formula; symmetry; system; theory; remark; W_sep(with Ga) − W_sep(pure) per Ga atom for rigid cleavage [eV]; peak cohesive stress in unrelaxed cleavage, approximated by the stress at r2SCAN's peak-stress opening [GPa]; relative change in maximum cleavage stress with respect to the pristine crystal, estimated at the separation where the r²SCAN traction peaks [%]
aluminum nitride; #186; decohesion at a (10-10) layer of gallium atoms substituting for aluminum, hexagonal wurtzite, gallium sheet concentration 1.62 atoms per nm² or 1 for every 4 primitive 2D cells, uncharged cell, split between atomic planes spaced 1.79 Å, each surface exposing both Al and N; PBEsol on rescaled r2SCAN geometries; not checked against measurements; -0.40; 41.7; -0.8